Computed values

- wurtzite gallium mononitride (#186), nitrogen-on-gallium antisite (N_{Ga}), S = 1/2 center, net charge +1, symmetry ~C3v: DFT-HSE06 spin population summed over all Ga atoms 0.07 electrons, spin population summed over all N atoms 0.93 electrons